First-principles data

gold (100) surface, bare before adsorption, with 0.7 × 10¹⁴ F atoms/cm² adsorbed, reaction F(g) → F(surface), surface area of 1.34 nm² per cell / rev-vdW-DF2//r²SCAN+rVV10 (remark: r2SCAN+rVV10 missed its lab check) / mean energy of reaction for building up this coverage from zero: -3.15 eV
SiO2-on-silicon system with (110) substrate orientation, Si atom (bonded to 4 Si at 2.34 to 2.37 Å; 3.8 Å from the defect's centre; 6.5 Å into the Si from the other interface) at a Si vacancy (charge 0; 8.6 Å into the Si from the interface) in a stack / HSE06 ΔSCF (remark: atoms' shifts narrowly missed their lab check; one small model of the interface; the frozen core made Si's shifts 12% too large in test molecules) / Si 2p binding energy minus its mean over interior atoms of the silicon without the defect: -0.09 eV
a 5-atom Mn cluster on TiN(111), with a full layer of O in the places of the next N, lowest flat-lying form / r²SCAN+rVV10 (remark: an idealized termination) / shortest Mn-Mn distance in the cluster: 2.89 Å / shortest bond length to surface O: 2.06 Å / cluster charge by Bader (QTAIM) partitioning: 4.39 e / cluster-projected net spin moment, Hirshfeld scheme: 4.8 μB / adhesion energy from a single-point free-cluster reference at the supported geometry (positive if bound): 9.59 eV
reaction Mo(cyclo[CCHCHCHCH])* → Mo* + cyclo[CCHCHCHCH]* on Si-terminated hexagonal MoSi2(10-11) / harmonic transition-state theory on r²SCAN+rVV10//rev-vdW-DF2 (remark: the same calculation in rev-vdW-DF2 missed its lab check on barriers; DFT didn't follow the whole path) / log10 of the forward rate constant in s⁻¹ at 200 °C: -10.3 / log10 of the forward rate constant in s⁻¹ at 300 °C: -6.1 / log10 of the forward rate constant in s⁻¹ at 400 °C: -3.1 / common logarithm of the rate constant of the back reaction in s⁻¹ per site, at 300 °C and unit coverages: 9.6
cubic diamond (C), nearest-neighbor Mg_C–H_i pair, charge +1, spin 1, about C3v symmetry, nucleus: C with 1 H at 1.01 Å and 3 C at 1.51 Å, 2.94 Å from the atom with the most spin / r²SCAN on HSE06 geometries (remark: in a test radical the isotropic part was over 25% off the all-electron value) / carbon-13 contact hyperfine coupling: -6.89 MHz / ¹³C anisotropic hyperfine parameter b (A∥ = a + 2b): -0.36 MHz
Cp2Ru on the bare (110) surface of RuAl, molecular adsorption, coverage 1.00 nm⁻² / r²SCAN+rVV10 (remark: partly dissociated, with a bond stretched by over 18%; at best metastable, as a reacted form is lower in r2SCAN+rVV10) / shortest bond from adsorbed Ru to substrate Ru: 2.44 Å / min. d(Ru–Al), adsorbate Ru to surface Al: 2.55 Å / min. d(C–Ru), adsorbate C to surface Ru: 2.15 Å / min. d(C–Al), adsorbate C to surface Al: 2.19 Å / largest change in Ru-C bond length on adsorption: 2.203 Å / largest change in C–C bond distance upon adsorption: 0.125 Å
gas-phase ligand exchange between Co(TMEDA)Cl2 and AlH(CH3)2 to give CoH(TMEDA)Cl and Al(CH3)2Cl, tmeda: tetramethylethylenediamine / collision-limit rate theory on ωB97M-V//ωB97X-D3(BJ) (remark: not checked against measurements; no saddle was found, and the real rate may be far lower) / log10 per-collision reaction probability (upper bound, 100 °C, high-pressure limit): -0.7 / log10 per-collision reaction probability (upper bound, 200 °C, high-pressure limit): -0.5 / log10 per-collision reaction probability (upper bound, 300 °C, high-pressure limit): -0.4 / log10 per-collision reaction probability (upper bound, 400 °C, high-pressure limit): -0.3
rutile GeO2 (space group P42/mnm), Mo on Ge's site, charge +1, spin 1/2, about D2h symmetry, nucleus: O with 2 Ge at 1.89 to 1.94 Å and 1 Mo at 1.94 Å, 1.94 Å from the atom with the most spin, mean of 4 alike / DD-PBE0 on HSE06 geometries / isotropic ¹⁷O HFCC: 4.97 MHz / ¹⁷O dipolar hyperfine coupling T (A∥ = a_iso + 2T): -3.45 MHz / ¹⁷O CQ: 3.77 MHz / site spin magnetisation (Voronoi-cell integration): 0.023 electrons
(100) facet of HfF4, ligand transfer F* + Si(CH3)3(NMe2) → NMe2* + SiF(CH3)3, which hands NMe2 to a top Hf atom (originally bonded to 6 F), surface area of 1.52 nm² per cell / RPBE//r²SCAN+rVV10 (remark: not checked against measurements) / initial-state adsorption energy E_ads (negative values indicate binding): 0.26 eV / reaction energy from the separated reactants to the separated products: -0.03 eV / energy of reaction from the isolated reactants to the adsorbed products, without desorption: 0.65 eV / desorption energy of the volatile product: -0.68 eV
beta-Ga2O3 (space group C2/m), Se on O's site, threefold (two octahedral Ga neighbors) O site, charge +2, Se relaxed off the site / DFT-HSE06 / Se self-force constant along the softest principal axis: 10.8 eV/Å² / Se self-force constant in the principal direction of intermediate stiffness: 19.9 eV/Å² / on-site spring constant k_max of selenium in the direction of greatest stiffness: 23.5 eV/Å²
WOCl4 + HCOOH → W(HCOO)(OH)Cl4 (addition, gas phase) / transition-state theory with Eckart tunneling on CCSD(T)//ωB97X-D3(BJ) (remark: not checked against measurements; may be far slower at low pressure; its basis overbinds saddles with such heavy atoms, so the barrier is probably too low) / log₁₀ of the second-order rate constant (cm³ molecule⁻¹ s⁻¹) in the infinite-pressure limit at 100 °C: -23.4 / log₁₀ of the second-order rate constant (cm³ molecule⁻¹ s⁻¹) in the infinite-pressure limit at 200 °C: -21.4 / log₁₀ of the second-order rate constant (cm³ molecule⁻¹ s⁻¹) in the infinite-pressure limit at 300 °C: -20.1 / log₁₀ of the second-order rate constant (cm³ molecule⁻¹ s⁻¹) in the infinite-pressure limit at 400 °C: -19.1
amorphous In-Ga oxide (In:Ga = 2:1), metal with a share of the trapped electrons at interstitial H (charge -1; with two electrons trapped on metals) / HSE06 on r²SCAN geometries (remark: such values missed their lab check, which had only other elements; a learned potential made the glass; some sites may ionize in a larger cell; some sites aren't minima in HSE06; some sites include a lasting rearrangement of the glass; most sites are probably less stable than at charge +1) / mean absolute nuclear quadrupole coupling constant C_Q of indium-115 across 48 sites where that atom is indium: 288 MHz / magnitude of the ¹¹⁵In NQCC C_Q, lowest of 48 In-occupied sites: 65 MHz / upper end of the range of ¹¹⁵In C_Q magnitudes at 48 indium sites: 500 MHz / SD (1σ) of abs(C_Q) for ¹¹⁵In over 48 In sites: 102 MHz / average absolute ¹¹⁵In quadrupole coupling constant C_Q for the 8 sites where In is bonded to 3 O: 335 MHz / average absolute ¹¹⁵In quadrupole coupling constant C_Q for the 27 sites where In is bonded to 4 O: 292 MHz
amorphous indium zinc oxide with an atomic In:Zn ratio of 5:1, H atom (of a hydroxyl; nearest O at 1.009 and 1.53 Å; its O has Zn at 2.17 Å (which has 4 O), In at 2.20 Å (5 O), In at 2.34 Å (3 O)) at interstitial H (charge -1; as a hydroxyl; nearest metals Zn at 2.2 Å, In at 2.4 Å, In at 2.5 Å, In at 2.7 Å and In at 3.1 Å) / LAK on r²SCAN geometries (remark: such values missed their lab check, which had only other elements; a learned potential made the glass; the structure isn't a minimum in HSE06; it may ionize in a larger cell; metals trap two of the electrons, and in HSE06 such forms are almost never as stable as charge +1; includes a lasting rearrangement of the glass) / NQCC C_Q for ²H: 0.166 MHz / asymmetry parameter η of the electric field gradient tensor: 0.02
InGaZnO4 in a low-density amorphous state at 5.24 g/cm³, In atom (with a share of the trapped electrons; neighbours O at 2.07, 2.22, 2.50 and 2.51 Å; nearest metal Zn at 2.54 Å; 1.91 Å from the defect) at an O vacancy with one H 2.5 Å away (charge -1; as H on metal; the missing O was bonded to 1 In and 2 Zn; the metals nearest to the vacant site are Zn at 1.2 Å, In at 1.9 Å, Zn at 2.8 Å, Ga at 3.1 Å and Ga at 3.4 Å) / LAK on r²SCAN geometries (remark: such values missed their lab check, which had only other elements; a learned potential made the glass; metals trap two of the electrons, and in HSE06 such forms are almost never as stable as charge +1) / ¹¹⁵In NMR quadrupolar coupling parameter C_Q: -537 MHz / asymmetry parameter η of the electric field gradient tensor: 0.64
HNMe2 adsorbed on bare tetragonal W2N(001), of the β-Mo2N type, molecular adsorption, coverage 0.68 nm⁻² / r²SCAN+rVV10 (remark: the surface is metastable, as it has a lower form) / min. d(N–W), adsorbate N to surface W: 2.27 Å / largest change in C-N bond length on adsorption: 0.027 Å / largest change in C-H bond length on adsorption: -0.010 Å
LiF (space group Fm-3m), tensile loading in the [110] direction, uniaxial stress state / DFT-r2SCAN (remark: not checked against measurements; in r2SCAN an instability sets in before the peak) / nominal tensile strain at the stress maximum: 25 %